Calculated properties

Crystal & Symmetry & System & Method & Result \\
\hline
LaY₂In₃Te₆ & C2/m, #12 & evaluated at temperature T = 300 K & r2SCAN+rVV10 & κL,a 1.1 W/mK; lattice contribution to the b-axis thermal conductivity 1.1 W/mK; κ_lat (c axis) 0.85 W/mK \\
modified spinel Zn₂SiO₄ & - & evaluated at temperature T = 600 K & DFT-r2SCAN & lattice thermal conductivity κL 2.9 W/mK; isotopically pure lattice thermal conductivity 2.9 W/mK; lattice thermal conductivity at a grain size of 100 nm 2.5 W/mK; thermal diffusivity due to phonons 0.76 mm²/s; volumetric heat capacity at constant volume 3.79 MJ/(m³ K); heat-capacity-weighted mean anharmonic linewidth relative to frequency (%) 6.2 \\
Na3IrO4 & Cmmm & at 300 K & DFT-r2SCAN & κL,a 5.0 W/mK; lattice contribution to the b-axis thermal conductivity 5.2 W/mK; κ_lat (c axis) 17 W/mK \\
NiPtF6 & P-31c & at 600 K & r2SCAN+U & κL,a 3.6 W/mK; lattice contribution to the b-axis thermal conductivity 3.6 W/mK; κ_lat (c axis) 4.7 W/mK \\